Simulation summary

gaseous NiCl2(NH3)⁺ (doublet, cation of: amminedichloronickel) was studied in B2GP-PLYP-D3(BJ)//ωB97X-D3(BJ) (remark: a ground state's spin is unsure), where its electronic energy of the S = 3/2 state relative to the S = 1/2 state equals 0.11 eV.
Within PBE0-D3(BJ)//ωB97X-D3(BJ), the gas-phase dissociative electron attachment e⁻ + InH3(py) → InH2(py) + H⁻ (py: pyridine) (remark: not checked against measurements) is found to have a 0 K thermochemical threshold energy of 2.43 eV.
Cu substituting for Al at the Σ3 (111)[1-10] symmetric tilt grain boundary in CsCl-type IrAl (one solute atom per 0.62 nm²) was studied in RPBE (remark: not checked against measurements; the fracture surfaces are metastable), where its Rice-Wang change in cleavage work per impurity atom (negative when embrittling), impurity left in place on cleavage equals 0.15 eV.
one V atom on a free-standing 1H-MoS$_2$ sheet with a MoS3 vacancy complex cut from the top side, three S neighbours of the missing Mo being absent (as adsorbed, bottom-side approach) was studied in r2SCAN+rVV10 (remark: this method missed its lab check), where its height above the mid-plane of the sheet equals -0.21 Å.
Within r2SCAN+rVV10, GeCl$_4$ on bare C54-phase TiSi$_2$(001) (coverage 0.64 per nm², reacted: split into Ge (on Si) and 4 × Cl (on Ti), 4 Ge-Cl bonds opened) (remark: not checked against measurements; the thin slab distorts; the surface is metastable, as it has a lower form) is found to have an adsorption energy with surface reaction, referenced to the gas-phase molecule (exothermic negative) of -6.51 eV.
Within RPBE ΔSCF on r2SCAN+rVV10 geometries, a surface Co atom (bonded to 9 Co, and to C of the adsorbate; 0.1 Å above the adsorbate-free surface's top heavy atom; one of 2 alike) beside reacted RuCp2 (split into C10H9Ru (on Co) and H (on Co)) on adsorbate-free Co(0001) (adsorption density 1.19 nm⁻²) (remark: its lab check passed, but had no case like this; its calibration, in a metal, may not carry over; other products may be lower; about the mean of a spin-split line) is found to have a Co 2p3/2 core-level binding energy (CLBE, Fermi-level reference, aligned to one measured peak) of 778.08 eV.
the gas-phase dissociative electron attachment e⁻ + SnMe(vinyl) → SnMe⁻ + C2H3 was studied in CCSD(T)//ωB97X-D3(BJ) (remark: not checked against measurements), where its 0 K thermochemical threshold energy equals 1.87 eV.
The reaction Mo(PhEt)2 → Mo(PhEt)* + PhEt (Mo(PhEt)2 = bis(ethylbenzene)molybdenum) on amorphous Si3N4 with 4.3 NH2 and 4.3 NH per nm² (1.16 nm² cell, gas at 10 Pa) was studied in transition-state theory on r2SCAN+rVV10 (remark: this method missed its lab check on sticking probabilities; a lower path may exist; an upper limit; crowded by its periodic images; from a constrained structure, not a true saddle; its edge-sharing tetrahedra may be unusually reactive; one patch of a glass that a learned potential made; the slab has a lower form; with estimated vibrations), where its E$_a$(from adsorbed state, 250 °C) in the Arrhenius rate law equals 1.87 eV, its log10 of the prefactor of the reaction from the adsorbed state in s⁻¹ at 250 °C equals 11.1 and its log10 of the surface reaction rate constant relative to the adsorbed state, k in s⁻¹, T = 250 °C equals -6.9.
Y:HfO$_2$ (polar Pca2_1, 12.5% cation substitution, dopants clustered on adjacent sites, compensating vacancies on 3.12% of O sites) (variable-cell relaxation to zero stress, Hf$_{28}$Y$_4$O$_{62}$ supercell) was studied in DFT-LDA, where its average clamped static dielectric constant equals 23.2, its long-axis (a) static dielectric constant, strain-clamped equals 20.5, its ε$_{22}$^S (static) equals 23.8 and its ε$_c$ at fixed strain (static, polar axis) equals 25.3.
Within r2SCAN meta-GGA, the Ni vacancy on Si-terminated fluorite NiSi2(311) (most stable termination, unreconstructed) (remark: not checked against measurements; its lowest form is Si vacancy plus Si on Ni's site; a lower path may exist; a lower form of the defect may exist; may depend on the cell's size; this ideal face wouldn't be stable in equilibrium) is found to have a Vineyard hopping prefactor ν, [0$\bar{1}$1] direction of 410 THz and an unstable-mode frequency at the saddle point, [0$\bar{1}$1] hop (magnitude) of 2.7 THz.
Within r2SCAN+rVV10, a free-standing (100) film of 6 cation layers cut from polar orthorhombic (Pca21) ZrO2 (polar axis c, 1×2 cell, bare, doped with 2 Y for Zr and 1 O vacancy per 51 Å² cell, dopants in the outermost cation layer) (remark: not checked against measurements; the doped film is only metastable) is found to have a doping reaction energy (reactant: bixbyite Y$_2$O$_3$, by-product: monoclinic ZrO$_2$) of 0.235 eV per Y and a change in the vacuum level difference across the slab relative to the undoped slab (surface closer to the dopants minus surface farther away) of -0.93 eV.
An O atom (neighbours Ga at 1.85 Å (which has 5 O), Zn at 2.07 Å (5 O), In at 2.12 Å (6 O); H at 2.16 Å; 2.16 Å from the defect) at interstitial H (charge 0; as H on metal; nearest metals Zn at 1.8 Å, Ga at 2.2 Å, Zn at 2.4 Å, Zn at 2.6 Å and Ga at 2.7 Å) in amorphous InGaZnO$_4$ cooled from the melt at 3 K/ps was studied in LAK on r2SCAN geometries (remark: a learned potential made the glass; this form is never the stable one in HSE06), where its A$_{iso}$(¹⁷O) equals -44.0 MHz, its ¹⁷O hyperfine coupling A$_{xx}$ (smallest-magnitude principal value) equals -16.2 MHz, its principal ¹⁷O hyperfine coupling constant of intermediate magnitude equals -17.0 MHz and its principal value of A(¹⁷O) with the largest magnitude equals -98.8 MHz.